According to DFT-LDA, Zn_Ga in Mo2GaC MAX phase (sublattice concentration 1/8) (remark: doubtful: it includes the strain energy of another functional's geometry) has a substitution energy of 0.38 eV.